{"formula": "Pd12CuIn3", "sg": "P4/mmm", "xc": "r2SCAN-L", "D(E) averaged from about 0.4 eV below to about 0.4 eV above E_F [states/eV per atom]": 0.786}
{"formula": "PtV2Te6", "sg": "C2/m", "case": "sheet, 2 layers", "xc": "HLE17", "net magnetization [μ_B/atom]": 0.4}
{"formula": "orthorhombic Zr2CoSi(010) surface", "sg": "Pmc21", "case": "d_slab = 15.9 Å", "xc": "GGA-PBEsol", "WF [eV]": 3.8}
{"formula": "trigonal Bi2Sb4S2Te7", "sg": "P3m1", "case": "point defect V_Bi[0] (next to 6 Te), supercell size: 45 atoms, reference: pure elements", "xc": "r2SCAN+D3(BJ)", "E_form [eV]": 2.2}
{"formula": "triclinic Sn5GeSi2C4", "sg": "P1", "xc": "MACE-MPA-0 (machine-learned potential)", "bulk modulus B_0 [GPa]": 63}
{"formula": "tetragonal Ca2Pd3(100) surface", "sg": "P4/mbm", "case": "d_slab = 3.5 Å", "xc": "r2SCAN+rVV10+SOC", "remark": "doubtful: it includes the strain energy of another functional's geometry", "surface formation energy [J/m2]": 1.2}
{"formula": "tetragonal Pd5Sn7", "sg": "I4mm", "case": "point defect V_Pd[0] (10-fold site), 36-atom supercell", "xc": "HSE", "D(E) averaged from about 0.4 eV below to about 0.4 eV above E_F [states/eV per atom]": 0.305}
{"formula": "trigonal AuAgCuIn", "sg": "P3m1", "xc": "r²SCAN", "remark": "doubtful", "average v_F [10⁵ m/s]": 8.920}
{"formula": "rhombohedral Na4RuH6", "sg": "R-3c", "case": "point defect Fe_Ru, on 1 of 4 sublattice sites", "xc": "GGA-PBEsol", "substitution energy [eV]": 0.8}
{"formula": "orthorhombic La4SSe5", "sg": "Immm", "xc": "r²SCAN", "unit-cell edge length a [angstrom]": 4.360, "cell length b [angstrom]": 8.117, "c-axis lattice parameter [angstrom]": 17.82, "ρ [g/cm³]": 5.175, "⟨d_NN⟩ [angstrom]": 2.969, "separation of the closest pair of atoms [angstrom]": 2.944}
{"formula": "monoclinic CaY2Cu2Al7", "sg": "C2/m", "case": "point defect V_Y[0], 36-atom supercell", "xc": "HSE", "D(E) averaged from about 0.4 eV below to about 0.4 eV above E_F [states/eV per atom]": 0.321}
{"formula": "tetragonal GdCo2Si2", "sg": "I4/mmm", "xc": "GGA-PBEsol", "D(E) averaged from about 0.4 eV below to about 0.4 eV above E_F [states/eV per atom]": 0.617, "max. atomic spin moment m_s [μB]": 7.029}
{"formula": "tetragonal MgZrSn(001) surface", "sg": "P4/nmm", "case": "d_slab = 7.8 Å", "xc": "HSE12", "D(E) averaged from about 0.2 eV below to about 0.2 eV above E_F [states/eV per atom]": 0.407}
{"formula": "monoclinic Ta3W3Mo", "sg": "Cm", "case": "point defect Re_W (site 1 of 3), on 1 of 12 sublattice sites", "xc": "r²SCAN", "unit-cell edge length a [angstrom]": 4.592, "cell length b [angstrom]": 3.204, "c-axis lattice parameter [angstrom]": 15.96, "mean dopant-site bond length (CN = 14) [angstrom]": 2.945, "change in cell volume per atom [%]": -0.248}
{"formula": "orthorhombic Sc2CuS(001) surface", "sg": "Cmcm", "case": "d_slab = 11.2 Å", "xc": "GGA-PBEsol", "D(E) averaged from about 0.2 eV below to about 0.2 eV above E_F [states/eV per atom]": 0.676}
{"formula": "tetragonal Nb2Ni9Cu", "sg": "P4/mmm", "xc": "r2SCAN+rVV10+SOC", "D(E) averaged from about 0.4 eV below to about 0.4 eV above E_F [states/eV per atom]": 0.677}